First-principles data

La3CrWO6S3 (P63/m); DFT (r2SCAN); r.m.s. amplitude of thermal vibration of O along the c-axis at T = 298 K: 0.082 Å; square root of the mean-square displacement (MSD) of O along an axis normal to c at 298 K: 0.084 Å; r.m.s. amplitude of thermal vibration of S along the c-axis at T = 298 K: 0.076 Å; square root of the mean-square displacement (MSD) of S along an axis normal to c at 298 K: 0.079 Å